Computed values

According to r²SCAN, Lu3B5O12 (Pmna) has an E_f of -3.15 eV/atom.

At the r²SCAN level, V₆IrAl (Pm3̄) shows an E_f of -0.39 eV/atom.

At the r²SCAN level, Fe₃Ni (P4/mmm) shows an E_f of -0.04 eV/atom.

According to r²SCAN, Ti₅CN₄ (R3̄m) has an E_f of -1.77 eV/atom.

According to r²SCAN, CrSI (Pmmn) has an E_f of -0.87 eV/atom.

According to r²SCAN, CsVOF₄ (Pnma) has an E_f of -3.09 eV/atom.

At the r²SCAN level, CuZn₈Be₈Ge₁₆N₃₂ (P2) (ISPIN = 1) shows an E_f of -0.41 eV/atom.

According to r2SCAN+rVV10, Sn₄GeTe₄Se (R3m) has an E_f of -0.25 eV/atom.